[PET-OMat-S (machine-learned potential)] BaMg6Ag2 (space group P4/mmm): compression modulus = 33 GPa